First-principles data

[PBEsol] Ge solute at the Σ5(210)[001] STGB in fcc Cu, solute coverage of one atom per 0.86 nm² (remark: the same calculation in r2SCAN missed its lab check): segregation energy from a substitutional site in bulk Cu (negative if bound) (most stable site) = -0.41 eV